First-principles data

## an adlayer of atomic Cl on Mo/Si-terminated tetragonal MoSi2(110), 1.25 nm² cell
rev-vdW-DF2 results
remark: the surface itself rearranges
electron work function at a surface coverage of 12.0 nm⁻²: 5.67 eV
mean Bader charge per adsorbate at 12.0 per nm²: -0.57 e

## cubic molybdenum (Mo) in Im-3m, freestanding 0.62-nm-diameter nanowire oriented along the [100] direction, 6-atom repeat unit
PBEsol on rescaled r2SCAN geometries results
remark: this method missed its lab check on elements' work functions
workfunction ϕ: 3.72 eV

## clean (0001) facet of Ru, full inhibitor layer of methanethiol (bound by MeSH → CH3S* + ½ H2), in-plane cell area 1.57 nm², areal density of 6.3 molecules/nm²
r2SCAN+rVV10 results
vacuum level relative to the Fermi level, E_vac − EF: 3.05 eV

## Al lattice-matched in-plane to an Zr(0001) substrate, 1 ML film
r2SCAN+rVV10 results
remark: the slab's magnetism may be an artefact
electronic work function (EWF): 4.49 eV
shortest distance between the first layer and substrate Zr atoms: 2.98 Å
layer-resolved Hirshfeld spin moment per atom of the top layer, absolute value: 0.00 Bohr magnetons